crystal & symmetry & case & method & lattice constant a [Å] & lattice constant c [Å] & density [g/cm³] & mean distance to the nearest neighbour [Å] & mean distance from the Cd site to its 8 nearest neighbours [Å] \\
\hline
Zr$_{2}$MnCd & P4/mmm, no. 123 & at 7.5 GPa & DFT (PBEsol) & 4.546 & 3.346 & 8.398 & 2.823 & 2.823 \\